compound & space group & theory & average electron effective mass [m₀] \\
\hline
K2AgOBr & P4/mmm & DFT (PBEsol) & 0.34 \\
AuGaMg$_{2}$Se$_{4}$ & I$\bar{4}$2m & AM05 & 0.11 \\
HfMgO$_{6}$Y$_{2}$ & R$\bar{3}$ & r2SCAN meta-GGA & 0.71 \\
Cd$_{2}$Mg$_{2}$SSe$_{5}$Zn$_{2}$ & C2 & r2SCAN meta-GGA & 0.16 \\